* MoHfTaC3 (space group #44): MS-B86bl V/N 11.2 A^3/atom
* ZrZnAl2 (space group #123): DFT-r2SCAN V/N 16.7 A^3/atom
* Li3BiS4 (space group #121): DFT-r2SCAN V/N 22.4 A^3/atom
* MnPtO4 (space group #109): DFT-PBEsol V/N 9.9 A^3/atom
* barium aluminum tantalate (space group #225): OFR2 V/N 12.5 A^3/atom
* Ta4ZrNbW2Co4 (space group Amm2), +0.75% biaxial strain in the (001) plane: r2SCAN+SOC V/N 15.3 A^3/atom
* TiFeCoGa (space group #216): DFT-r2SCAN V/N 11.9 A^3/atom
* Y2In2BN5 (space group #166): DFT-PBEsol V/N 11.8 A^3/atom
* NaLiZn2I6 (space group Cm): DFT-PBEsol V/N 34.0 A^3/atom
* PdSe2Br2Cl4 (space group #2), at 4 GPa: rVV10 V/N 23.8 A^3/atom
* GaAl3NAs3 (space group P3m1): GFN1-xTB (tight binding) V/N 19.6 A^3/atom
* Hf2CrN3 (space group Immm): DFT-PBEsol V/N 10.6 A^3/atom
* half-Heusler TiIrAs, -1% (001) biaxial strain: DFT-r2SCAN V/N 17.0 A^3/atom
* ordered Mg0.2Cd0.8Se (space group #82): r2SCAN+D4 V/N 28.0 A^3/atom
* IrCuZn4 (space group #123): vdW-DF-cx V/N 16.3 A^3/atom
* Al2PN (space group P4/mmm): DFT-r2SCAN V/N 12.4 A^3/atom